Calculated properties

Formula  Symmetry  System  Method  Remark  Result  observed
TaReS2Te2  P3m1  +1.5% biaxial strain in the (0001) plane  r²SCAN+rVV10  -  near-Fermi-level density of states (DOS, window half-width ≈ 0.2 eV) 0.778 states/eV per atom  -
hexagonal NaHg2  P6/mmm, hexagonal  -  LDA  -  near-Fermi-level density of states (DOS, window half-width ≈ 0.2 eV) 0.335 states/eV per atom; average electron speed at the Fermi level 9.658 10⁵ m/s  -
delta′-NbN  P63/mmc, hexagonal  +1.6% uniaxial deformation along [1-100], cell otherwise fixed  r2SCAN  -  near-Fermi-level density of states (DOS, window half-width ≈ 0.2 eV) 0.308 states/eV per atom; average electron speed at the Fermi level 4.139 10⁵ m/s; strain energy per atom 3.924 meV per atom; stress along the uniaxial loading direction (positive for tension) 7.160 GPa  -
CsCl-type MnRh  -  under biaxial strain of +1% in the (001) plane  PBEsol  -  near-Fermi-level density of states (DOS, window half-width ≈ 0.2 eV) 0.797 states/eV per atom; spin polarization P close to the Fermi level 76.74 %; maximum local spin moment 3.397 μB; strain energy per atom 2.096 meV per atom; average of the two in-plane principal stresses (tension taken as positive) 2.487 GPa  unstrained MnRh (tetragonal CuAu (L1_0) type, P4/mmm): ordered moment 2.3 μB (for Mn, 77 K, neutron diffraction)
monoclinic PtNi3  P2/m, monoclinic  -  optB88-vdW  -  near-Fermi-level density of states (DOS, window half-width ≈ 0.2 eV) 1.409 states/eV per atom; average electron speed at the Fermi level 2.692 10⁵ m/s; spin polarization P close to the Fermi level -56.19 %; maximum local spin moment 0.683 μB  -
rhombohedral Cd4Se3Te  R-3m, rhombohedral  -  PBE  -  near-Fermi-level density of states (DOS, window half-width ≈ 0.2 eV) 0.216 states/eV per atom  -
Al2Se2Te  R3m  -  PBE+D3(BJ)  -  near-Fermi-level density of states (DOS, window half-width ≈ 0.2 eV) 0.210 states/eV per atom  -
rhombohedral Th2Sn3Bi3  R-3m, rhombohedral  -1.5% uniaxial deformation along [0001]  r2SCAN  doubtful  near-Fermi-level density of states (DOS, window half-width ≈ 0.2 eV) 0.618 states/eV per atom  -
Fe3PtNi2  C2/m  +1% biaxial strain in the (001) plane  PBE  -  near-Fermi-level density of states (DOS, window half-width ≈ 0.2 eV) 0.622 states/eV per atom; spin polarization P close to the Fermi level -48.48 %; maximum local spin moment 2.759 μB; strain energy per atom 1.982 meV per atom; average of the two in-plane principal stresses (tension taken as positive) 2.677 GPa  -
orthorhombic Ni2AgCuIn2  Amm2, orthorhombic  -  PBE  -  near-Fermi-level density of states (DOS, window half-width ≈ 0.2 eV) 0.489 states/eV per atom  -
orthorhombic ZnNiB  Pmn21, orthorhombic  -  PBE  -  near-Fermi-level density of states (DOS, window half-width ≈ 0.2 eV) 0.352 states/eV per atom  -
hexagonal Ta2NbN3  P-6, hexagonal  -  PBEsol  -  near-Fermi-level density of states (DOS, window half-width ≈ 0.2 eV) 0.105 states/eV per atom  -
orthorhombic Zn3PAs  Cmme, orthorhombic  -  MS2  -  near-Fermi-level density of states (DOS, window half-width ≈ 0.2 eV) 0.156 states/eV per atom  -
TiVSi4  Amm2  -  PBE  -  near-Fermi-level density of states (DOS, window half-width ≈ 0.2 eV) 0.514 states/eV per atom  -
W2CO  P-6m2  at 15 GPa  LAK  -  near-Fermi-level density of states (DOS, window half-width ≈ 0.2 eV) 0.446 states/eV per atom; average electron speed at the Fermi level 6.199 10⁵ m/s  -
Ni3AgCuIn  P-6m2  -  LDA  doubtful  near-Fermi-level density of states (DOS, window half-width ≈ 0.2 eV) 0.658 states/eV per atom  -
Ti2IrPtSi4  Pm  -  r²SCAN+rVV10  -  near-Fermi-level density of states (DOS, window half-width ≈ 0.2 eV) 0.414 states/eV per atom  -
tetragonal YGa3Te4  I422, tetragonal  -  PBE  -  near-Fermi-level density of states (DOS, window half-width ≈ 0.2 eV) 0.338 states/eV per atom  -
monoclinic AgBiPCl  Pm, monoclinic  at a pressure of 1.5 GPa  MS2  -  near-Fermi-level density of states (DOS, window half-width ≈ 0.2 eV) 0.201 states/eV per atom  -
tetragonal Co2CuAl2  I4/mmm, tetragonal  -  WC  -  near-Fermi-level density of states (DOS, window half-width ≈ 0.2 eV) 0.774 states/eV per atom; spin polarization P close to the Fermi level -53.51 %; maximum local spin moment 1.196 μB  -
tetragonal NbOsCo3Cu3  P-4m2, tetragonal  -  WC  -  near-Fermi-level density of states (DOS, window half-width ≈ 0.2 eV) 1.112 states/eV per atom; spin polarization P close to the Fermi level -15.03 %; maximum local spin moment 0.856 μB  -
orthorhombic TiMoN2  Pmm2, orthorhombic  under biaxial strain of -1% in the (100) plane  PBE  doubtful  near-Fermi-level density of states (DOS, window half-width ≈ 0.2 eV) 0.073 states/eV per atom  -
orthorhombic Pt3Zn3SnSb  Pmm2, orthorhombic  under biaxial strain of +0.75% in the (100) plane  PBE  -  near-Fermi-level density of states (DOS, window half-width ≈ 0.2 eV) 0.294 states/eV per atom; strain energy per atom 0.690 meV per atom; average of the two in-plane principal stresses (tension taken as positive) 0.833 GPa  -
CuPt-ordered Ga2AsSb  R3m, rhombohedral  -  PBEsol  doubtful  near-Fermi-level density of states (DOS, window half-width ≈ 0.2 eV) 0.025 states/eV per atom  -
orthorhombic TaNb2WC4  Pmm2, orthorhombic  -  PBE  -  near-Fermi-level density of states (DOS, window half-width ≈ 0.2 eV) 0.629 states/eV per atom  -
RuO2  P42/mnm  -1% biaxial strain in the (001) plane  PBE  -  near-Fermi-level density of states (DOS, window half-width ≈ 0.2 eV) 0.549 states/eV per atom  -
Hf2ZrMoN4  P4mm  on the lattice of Hf2TiMoN4  PBE  -  near-Fermi-level density of states (DOS, window half-width ≈ 0.2 eV) 0.440 states/eV per atom  -
hexagonal NiCu  P-6m2, hexagonal  -  PBEsol  doubtful  near-Fermi-level density of states (DOS, window half-width ≈ 0.2 eV) 0.820 states/eV per atom; spin polarization P close to the Fermi level -15.93 %; maximum local spin moment 0.125 μB  -
monoclinic PdCo3Ge2Si2  Pm, monoclinic  -  PBEsol  -  near-Fermi-level density of states (DOS, window half-width ≈ 0.2 eV) 0.380 states/eV per atom  -
cubic MgNi2Zn  Fm-3m, cubic  -  WC  -  near-Fermi-level density of states (DOS, window half-width ≈ 0.2 eV) 0.585 states/eV per atom; average electron speed at the Fermi level 4.545 10⁵ m/s  -
tetragonal Sn2HF  P-4m2, tetragonal  at a pressure of 6 GPa  PBEsol+SOC  -  near-Fermi-level density of states (DOS, window half-width ≈ 0.2 eV) 0.320 states/eV per atom; average electron speed at the Fermi level 7.457 10⁵ m/s  -
TaSi3C4  Cm  on the lattice of GeSi3C4  PBEsol  -  near-Fermi-level density of states (DOS, window half-width ≈ 0.2 eV) 0.333 states/eV per atom  -